## Ga–O bond cleavage in Ga(OH)₂(H₂O)-OGa(OH)₂(H₂O) (a cluster model of Ga₂O₃) by NH₃ in aqueous solution, 3 added explicit waters, c(etchant) = 1 mol/L, via initial addition of the new group to the metal
ωB97M-V/C-PCM//B3LYP-D4 results
remark: this method missed its lab check; includes the metal's uptake of water; the metal may hold too few waters; forms with a further bridge, which can be much lower, were left out
Gibbs free energy change from the separated reactants to the bond-intact intermediate bearing a new non-water ligand on the metal center at 25 °C: -33.4 kJ/mol
free energy of the second transition state (Ga–O bond breaking) relative to the isolated reactants at 25 °C: -10.6 kJ/mol

## surface step Ir(acac)(CO)₂* → Ir(acac)(CO)* + CO* on Zn-precovered Ir(111) (15.5 Zn/nm²), 1.61 nm² cell, acac: acetylacetonate
harmonic transition-state theory on rev-vdW-DF2 results
remark: this method missed its lab check on clean surfaces' barriers; may be too fast, as any rise to the separated fragments isn't counted
log10 of the forward rate coefficient in s⁻¹ at 200 °C: 1.4
log10 of the forward rate coefficient in s⁻¹ at 300 °C: 3.6
log10 of the forward rate coefficient in s⁻¹ at 400 °C: 5.1
common logarithm of the reaction probability per molecule striking the surface from the gas at 300 °C: -7.0

## zinc-blende GaAs (F-43m), interstitial Fe, charge +1, 3 unpaired electrons
PBEsol (partly with r2SCAN force constants) + T-matrix results
remark: not checked against measurements; the defect's scattering is probably a little low; a charged defect's resonance can depend on the cell's size; leaves out scattering by the defect's spin or reorientation; rough, as an atom is too loosely held to be harmonic; sensitive to a small gap between the defect's levels
lowest resonance frequency in phonon scattering from the phase shifts, including broad resonances: 0.80 THz

## gaseous Co(MeCp)(CO), name: carbonyl(methylcyclopentadienyl)cobalt
binary-encounter-Bethe (BEB) theory on G0W0 levels//ωB97X-D3(BJ) results
remark: not checked against measurements
peak electron-impact TICS: 21.8 Å²
electron impact energy at maximum σ_ion: 84 eV

## InAs:Al (F-43m, N_Al = 5.6×10²⁰ cm⁻³, 3.12% of In sites), neutral dopants in a periodic supercell, lattice constants fixed at the undoped r2SCAN+rVV10 values, without SOC
r2SCAN results
remark: the same calculation in HSE06 missed its lab check
computed ΔEg on doping (host-like band edges): 0.032 eV

## clean (100) facet of MgO, etch step SF4(g) → F (on 1 Mg) + SF3 (on 2 Mg and 1 O), with the surface's Mg-O parted (SF4 breaking its S-F bond), supercell cross-section 1.41 nm²
RPBE//r2SCAN+rVV10 results
remark: not checked against measurements; a barrierless path may exist; the path starts from an adduct; the saddle covers only a later part of the step
reaction barrier measured from the adsorbed initial state: 0.54 eV
energy of the transition state with respect to the infinitely separated reactants: 0.17 eV

## amorphous Hf2Si2O5N2, reaction Si-O + HCl → Si-Cl + H-O of one molecule with one Si-O bond, at one 1.6 Å bond picked for a low transition state and for a low product, with the attacked Si bonded to 3 O and 1 N, and the leaving O to 1 Si and 1 Hf at an angle of 137° to the bond
r2SCAN+rVV10 results
remark: a learned potential made the glass; the attacked bond doesn't fully break; a higher saddle may lie on the way
change in zero-point energy from the isolated gas molecule and empty glass to the transition state: 0.02 eV

## La(Hf) substitutional point defect at the 180° domain wall with (010) wall plane in FE orthorhombic Pca2_1 HfO₂, defect of charge -1 at (0, 0, 0) in paraelectric parent coordinates, one per 106 Å² of wall, tetragonal pattern unreversed, polar layers unshifted, oxygen staying within its cation tetrahedron as the wall advances
LDA on r2SCAN+rVV10 geometries results
remark: not checked against measurements; uncorrected for its images' field, which can attract the wall; may be far too low, as this method favours a form midway through the step
energy barrier for the domain wall to step through the defect in the easier direction: 0.054 eV
activation energy of the single wall step that crosses the defect, taken in the harder direction: 0.552 eV

## Ge(100)-(2×1), with one SH and one H on each dimer, and every SH on the same side of the row, band of the S-H stretch of SH bonded to Ge (one mode per cell), 1.3 nm² cell
PBEsol results
remark: not checked against measurements; rough, from few k-points
IIR per cell (in-plane, x + y): 42 km/mol

## unsupported w-AlN(0001) film (P6_3mc, 7 cation layers), 2×2 surface cell, positive face with 3 OH⁻ added, negative face with 3 H⁺ added, 1 In replacing Al per 33 Å² cell, located in the negative face's outermost cation layer
LDA on r2SCAN+rVV10 geometries results
remark: not checked against measurements; sensitive to the arrangement of H
E_vac offset change vs. undoped film (P+ face minus P− face): 0.00 eV

## unpassivated InAs(110) surface, reaction WF6 → WF5* + F* (dissociative adsorption), periodic surface cell, 1.57 nm²
transition-state theory on HSE06-D3(BJ)//r2SCAN+rVV10 results
remark: r2SCAN+rVV10 missed its lab check on barriers
log10 r (r in s⁻¹ per free site), from the gas phase at 1 Torr and 100 °C: -1.1
log10 r (r in s⁻¹ per free site), from the gas phase at 1 Torr and 200 °C: -0.6
log10 r (r in s⁻¹ per free site), from the gas phase at 1 Torr and 300 °C: -0.2
log10 r (r in s⁻¹ per free site), from the gas phase at 1 Torr and 400 °C: 0.1
log10 of the rate coefficient in s⁻¹ for crossing the barrier out of the adsorbed state at 100 °C: 2.1
log10 of the rate coefficient in s⁻¹ for crossing the barrier out of the adsorbed state at 200 °C: 4.4

## AlN, Alᵢ, total magnetic moment 1 μB for q = +2 and 0 μB for q = +1
HSE06 results
remark: one charge is never the lowest (negative U); such barriers missed their lab check, and real ones can be far lower
classical e⁻ capture barrier (CCD curve crossing, q_initial = +2): 0.43 eV
nonradiative electron capture barrier in the Marcus approximation, charge state +2 before capture: 0.14 eV
Eb,p (classical, CC diagram, q = +1 before capture): 2.09 eV
Marcus activation energy for hole capture by the defect in charge state +1: 0.94 eV

## hydroxylated α-Al₂O₃(0001) surface with 15.3 bridging OH groups per nm², band of the O-H stretch of hydrogen-bonded OH bonded to Hf (one mode per cell) at the reacting site after the step O-H* + O-Hf(OH)3* → (O)2Hf(OH)2* + H2O (earlier: HfCl4 binds at O-H and loses Cl as HCl, then H2O replaces the grafted group's Cl with OH, releasing HCl (three times)), supercell cross-section 1.4 nm²
rev-vdW-DF2 results
remark: the product may have lower forms
mean length of the bonds involved in the stretch: 0.977 angstrom

## hydroxylated (101) face of α-cristobalite SiO₂ with 4.9 OH nm⁻² present as single silanols, band of the O-H stretch of weakly hydrogen-bonded OH bonded to Si (one mode per cell) at the reacting site after the step O-HfCl3* + H2Se → O-HfCl2(SeH)* + HCl (earlier: HfCl4 binds at O-H and loses Cl as HCl), supercell cross-section 1.6 nm²
HSE06-D3(BJ) results
remark: the product may have lower forms
mean length of the bonds involved in the stretch: 0.974 angstrom

## amorphous In-Ga oxide (In:Ga = 3:1), O atom (bonded to 1 In and 2 Ga; to 2 In and 2 Ga without the defect; 2.60 Å from the defect) at an O vacancy (charge +2; the missing O was bonded to 3 In and 1 Ga; nearest metals In at 2.1 Å, In at 2.2 Å, In at 2.6 Å, Ga at 2.6 Å and In at 3.6 Å)
LAK on r2SCAN geometries results
remark: such values missed their lab check; a learned potential made the glass
nuclear quadrupole coupling constant C_Q of ¹⁷O: 4.70 MHz

## amorphous Si₃N₄ with NH₂ and NH surface densities of 4.3 and 4.3 nm⁻², etch step (*N)SiF3 + HF(g) + HF(g) → *NH + HF(g) + SiF4(g) (HF breaking the last Si-N back bond, with a second HF as the proton's relay; once the site has reacted with 2 HF), initial d(Si-F) = 1.57, 1.58, 1.59 Å and d(Si-N) = 1.68 Å at the reacting Si, 1.68 Å bond broken, cell area 1.16 nm²
RPBE//r2SCAN+rVV10 results
remark: r2SCAN+rVV10 missed its lab check on barriers; a barrierless path may exist; a better way to the gas may need less; a higher saddle may lie on the way; a proton is already shared or passed in the adsorbed state; its edge-sharing tetrahedra may be unusually reactive; one patch of a glass that a learned potential made; one site of one small amorphous model; the reference surface relaxed to a lower form; the saddle covers only a later part of the step; the surface is metastable, as it has a lower form
overall activation energy (maximum energy rise from any state to any later state, desorption included): 1.03 eV